{"formula": "La6CuSe5", "sg": "C2/m", "case": "(010) surface, 12.7 Å film", "xc": "DFT-PBEsol", "density of states within about 0.2 eV of the Fermi energy [states/eV per atom]": 0.769}
{"formula": "RuPdP", "sg": "F4̄3m, no. 216", "case": "(110)-oriented surface, film thickness 3.9 Å", "xc": "DFT-HSE06", "density of states within about 0.2 eV of the Fermi energy [states/eV per atom]": 0.458}
{"formula": "Ta2WMoC4", "sg": "P3m1", "case": "(11-20) surface, 4.4 Å film", "xc": "r²SCAN+SOC", "density of states within about 0.2 eV of the Fermi energy [states/eV per atom]": 0.533}
{"formula": "W₃GeSi₅", "sg": "I4mm, no. 107", "xc": "N12", "density of states within about 0.2 eV of the Fermi energy [states/eV per atom]": 0.111}
{"formula": "Co₃Cu", "sg": "P4/mmm, no. 123", "case": "(110)-oriented surface, film thickness 7.0 Å", "xc": "DFT-PBEsol", "density of states within about 0.2 eV of the Fermi energy [states/eV per atom]": 1.163, "spin polarization near the Fermi level [%]": -73.06, "largest on-site spin moment [Bohr magnetons]": 1.835}
{"formula": "L12 YPd₃", "xc": "DFT-HSE06", "density of states within about 0.2 eV of the Fermi energy [states/eV per atom]": 0.228, "average band velocity magnitude at EF [10⁵ m/s]": 8.343}
{"formula": "ordered Ta₀.₅Nb₀.₅Co", "sg": "P2₁/m, no. 11", "case": "(010)-oriented surface, film thickness 5.9 Å", "xc": "DFT-PBEsol", "density of states within about 0.2 eV of the Fermi energy [states/eV per atom]": 1.111}
{"formula": "NaCl-type uranium antimonide", "case": "(001)-oriented surface, film thickness 15.2 Å", "xc": "DFT-r2SCAN", "density of states within about 0.2 eV of the Fermi energy [states/eV per atom]": 1.150, "spin polarization near the Fermi level [%]": 86.43, "largest on-site spin moment [Bohr magnetons]": 2.719}